Simulation summary

## Hf4ZrCN4 [Cm], neutral N vacancy (site 3 of 4), 30-atom cell
PBEsol results
avg. 1NN radial relaxation around the defect (+ outward, − inward): 0.059 Å
greatest distance moved by any host atom: 0.064 Å

## PtS2 [P-3m1], atomically thin sheet, 3 layers
PBE+D3(BJ) results
electron affinity χ: 4.84 eV

## Ta3NbSe8 [P-6m2], point defect I_Se (site 3 of 4), 12.5% I
LDA results
density of states N(E) averaged over approximately EF ± 0.4 eV: 0.438 states/eV per atom

## hexagonal Pd2Ge [P-62m]
PET-OMat-S (machine-learned potential) results
heat of formation: -0.53 eV per atom

## In3GaAs4 [R3m], point defect Pb_Ga, 1 in 4
r2SCAN results
substitution energy: 1.13 eV

## TaSiC2 [P3m1]
PET-OMat-S (machine-learned potential) results
remark: without LO-TO splitting
ω_max(Γ): 702 cm⁻¹

## BP [P63/mmc], atomically thin sheet, 2 layers
rSCAN results
electron affinity χ: 4.86 eV

## Co3NiSi8 [I4/mmm], point defect Co_i^0, 24-atom cell
PBEsol results
density of states N(E) averaged over approximately EF ± 0.4 eV: 0.244 states/eV per atom

## HgZnTe2 [R3m], In substituting for Zn, 1 in 7
LDA results
remark: doubtful
substitution energy: 0.50 eV

## Ni3Cu2Al5 [P4/mmm]
WC results
remark: doubtful: it includes the strain energy of another functional's geometry
heat of formation: -0.50 eV per atom

## TaTi3Si4 [Pmmm], point defect O_i^0, 32-atom cell, from the pure elements
MACE-MPA-0 (machine-learned potential) results
formation energy: -0.99 eV

## PdPt [P4/nmm], (100)-oriented surface, 6.9 Å film
r2SCAN results
density of states N(E) averaged over approximately EF ± 0.2 eV: 1.745 states/eV per atom